Simulation summary

Formula; System; Theory; Remark; Mean Cl-Mo ICOHP (added Cl bonded to 1 Mo) [eV]; Mean Cl-Mo bond order ICOBI (added Cl bonded to 1 Mo)
Mo(110), with half a layer of O in threefold hollows (2×1), after adsorbing 14.3 Cl per nm²; 1.12 nm² cell; r2SCAN+rVV10; "a rebuilt layer, which a real surface needn't reach; from a provisional projection"; -4.63; 0.87